DFT results

r2SCAN+rVV10 predicts that NbSe₂Br₂ [C2/m] has a free path beyond which half of the heat is carried at 300 K by the Boltzmann equation in r2SCAN of 48.0 nm, a mean lattice thermal conductivity with one isotope of each element at 300 K by the Boltzmann equation in r2SCAN of 3.63 W/(m K), a share of the heat-carrying phonons' scattering that is by four-phonon collisions at 300 K by the Boltzmann equation in r2SCAN of 7 % and a lattice thermal conductivity in r2SCAN with dispersion forces at 300 K in the best direction of 6.1 W/(m K).
r2SCAN+rVV10 predicts that La₃CuSiSe₇ [P6₃] has a free path beyond which half of the heat is carried at 300 K by the Boltzmann equation in r2SCAN of 36.9 nm, a mean lattice thermal conductivity with one isotope of each element at 300 K by the Boltzmann equation in r2SCAN of 1.91 W/(m K), a share of the heat-carrying phonons' scattering that is by four-phonon collisions at 300 K by the Boltzmann equation in r2SCAN of 4 % and a lattice thermal conductivity in its best direction at 300 K by the Boltzmann equation in r2SCAN of 2.19 W/(m K).
r²SCAN gives lanthanum oxytelluride (La₂O₂Te) [I4/mmm] (temperature: 300) a free path beyond which half of the heat is carried at 300 K by the Boltzmann equation in r2SCAN of 25.8 nm.
r²SCAN gives LuCo3O6 [Pnma] a free path beyond which half of the heat is carried at 300 K by the Boltzmann equation in r2SCAN of 71.5 nm and a share of the heat-carrying phonons' scattering that is by four-phonon collisions at 300 K by the Boltzmann equation in r2SCAN of 2 %.
r²SCAN gives ZnICl [Pna2₁] (temperature: 300) a free path beyond which half of the heat is carried at 300 K by the Boltzmann equation in r2SCAN of 10.9 nm.
r²SCAN predicts that Li₂MgPdO₃ [Pmmn] has a free path beyond which half of the heat is carried at 300 K by the Boltzmann equation in r2SCAN of 20.9 nm, a mean lattice thermal conductivity with one isotope of each element at 300 K by the Boltzmann equation in r2SCAN of 13.00 W/(m K) and a share of the heat-carrying phonons' scattering that is by four-phonon collisions at 300 K by the Boltzmann equation in r2SCAN of 7 %.
r²SCAN gives LiReN₂ [P6₃/mmc] (temperature: 300) a free path beyond which half of the heat is carried at 300 K by the Boltzmann equation in r2SCAN of 89.6 nm.
r²SCAN gives Ba₃SrB₈S₁₆ [P222] a free path beyond which half of the heat is carried at 300 K by the Boltzmann equation in r2SCAN of 23.9 nm, a mean lattice thermal conductivity with one isotope of each element at 300 K by the Boltzmann equation in r2SCAN of 6.95 W/(m K) and a share of the heat-carrying phonons' scattering that is by four-phonon collisions at 300 K by the Boltzmann equation in r2SCAN of 5 %.
r2SCAN+rVV10 gives ErSeI [Pmmn] a free path beyond which half of the heat is carried at 300 K by the Boltzmann equation in r2SCAN of 17.0 nm, a mean lattice thermal conductivity with one isotope of each element at 300 K by the Boltzmann equation in r2SCAN of 2.77 W/(m K), a share of the heat-carrying phonons' scattering that is by four-phonon collisions at 300 K by the Boltzmann equation in r2SCAN of 16 % and a lattice thermal conductivity in r2SCAN with dispersion forces at 300 K in the best direction of 4.3 W/(m K).
r2SCAN+rVV10 gives SrCaAs₂ [P-62m] a free path beyond which half of the heat is carried at 300 K by the Boltzmann equation in r2SCAN of 40.8 nm, a mean lattice thermal conductivity with one isotope of each element at 300 K by the Boltzmann equation in r2SCAN of 4.20 W/(m K), a share of the heat-carrying phonons' scattering that is by four-phonon collisions at 300 K by the Boltzmann equation in r2SCAN of 5 %, a lattice thermal conductivity in its best direction at 300 K by the Boltzmann equation in r2SCAN of 4.20 W/(m K) and a share of the lattice thermal conductivity in r2SCAN with dispersion forces at 300 K that is left in grains of 50 nm of 51 %.
r2SCAN+rVV10 predicts that SiTe [Cmc21] has a free path beyond which half of the heat is carried at 300 K by the Boltzmann equation in r2SCAN of 27.9 nm, a mean lattice thermal conductivity with one isotope of each element at 300 K by the Boltzmann equation in r2SCAN of 10.06 W/(m K), a share of the heat-carrying phonons' scattering that is by four-phonon collisions at 300 K by the Boltzmann equation in r2SCAN of 10 % and a lattice thermal conductivity in r2SCAN with dispersion forces at 300 K in the best direction of 13.9 W/(m K).
r2SCAN+rVV10 gives Mg2In2SeS4 [P-3m1] a free path beyond which half of the heat is carried at 300 K by the Boltzmann equation in r2SCAN of 41.4 nm, a mean lattice thermal conductivity with one isotope of each element at 300 K by the Boltzmann equation in r2SCAN of 6.59 W/(m K), a share of the heat-carrying phonons' scattering that is by four-phonon collisions at 300 K by the Boltzmann equation in r2SCAN of 10 % and a lattice thermal conductivity in r2SCAN with dispersion forces at 300 K in the best direction of 9.0 W/(m K).
r²SCAN gives Nb₃SbS₆ [Cm] (temperature: 300) a free path beyond which half of the heat is carried at 300 K by the Boltzmann equation in r2SCAN of 41.8 nm.
r²SCAN gives barium hexafluoronickelate(IV) (BaNiF₆) [R-3] (temperature: 300) a free path beyond which half of the heat is carried at 300 K by the Boltzmann equation in r2SCAN of 12.2 nm.
r²SCAN predicts that CaCo₂PtO₆ [C2/m] (temperature: 300) has a free path beyond which half of the heat is carried at 300 K by the Boltzmann equation in r2SCAN of 62.1 nm.
r²SCAN gives cobalt diphosphide (CoP₂) [P2₁/c] (temperature: 300) a free path beyond which half of the heat is carried at 300 K by the Boltzmann equation in r2SCAN of 78.0 nm.